DFT results

- amorphous InGaZnO4 with a low mass density of 4.75 g cm⁻³, In atom (neighbours O at 2.07, 2.08, 2.11, 2.12 and 2.22 Å; nearest metal Zn at 3.12 Å; 2.6 Å from the defect) at interstitial H (charge 0; as H on metal; nearest metals In at 2.3 Å, In at 2.5 Å, In at 2.6 Å, Ga at 2.7 Å and In at 2.8 Å): r2SCAN (remark: a learned potential made the glass; the structure isn't a minimum in HSE06; this form is never the stable one in HSE06) net s spin on the atom (in its PAW sphere) -0.004 electrons, net p spin on the atom (in its PAW sphere) -0.004 electrons, net d spin on the atom (in its PAW sphere) 0.000 electrons